First-principles data

With DFT-PBEsol, we obtain for the (110) surface plane of MgTiIrGa intermetallic (F$\bar{4}$3m) (15.3 Å thick) a work function of 4.05 eV.
With r²SCAN+rVV10, we obtain for Sn substituting for Pt in Pt2Si (I4/mmm) (1 in 16) (remark: doubtful) a substitution energy of 3.23 eV.
With DFT-HSE06, we obtain for a carbon atom occupying an oxygen lattice site (C$_\text{O}$) (next to 1 Ge) in Bi$_2$Ge$_3$O$_9$ (P6$_3$/m) (1 out of 18) a calculated widest gap near the Fermi level of 2.852 eV, a calculated gap between filled and empty levels of 2.852 eV, a net spin moment of the cell of 2 μB and a largest spin moment on one atom of 1.073 μB.
Calculations on a neutral Zn vacancy (site 4 of 4) in CdZn4Te5 (Cm) (30-atom cell) with DFT-PBEsol (remark: doubtful) yield a net spin moment of the cell of 0.426 μB and a largest spin moment on one atom of 0.040 μB.
Calculations on neutral interstitial fluorine (F$_\text{i}$) in scandium indium chromium fluoride ScInCrF$_6$ (C2) (supercell size: 27 atoms) with DFT (LDA) yield a net spin moment of the cell of 11 μB and a largest spin moment on one atom of 3.956 μB.
Calculations on a neutral In vacancy (site 3 of 5) in La2CuIn7 (P4mm) (30-atom cell, from the pure elements) with DFT-HSE06 (remark: doubtful: it includes the strain energy of another functional's geometry) yield a defect formation energy of -0.40 eV.
Calculations on a 2D sheet of hafnium zirconium selenide Hf$_2$Zr$_3$Se$_{10}$ (C2/m) (number of layers: 1) with r²SCAN+D3(BJ) yield an energy of formation of -1.47 eV per atom.
Calculations on the (100) surface of Hf2TiMoSi2 (P21/m) (13.8 Å film) with TASK yield a density of states within about 0.2 eV of the Fermi level of 0.451 states/eV per atom.